First-principles data

| Formula | Symmetry | Theory | net magnetization [μB/atom] |
|---|---|---|---|
| Hf6NiAl2 | P-62m | r²SCAN | 0.00 |
| tantalum monoarsenide | I41md | r²SCAN | 0.00 |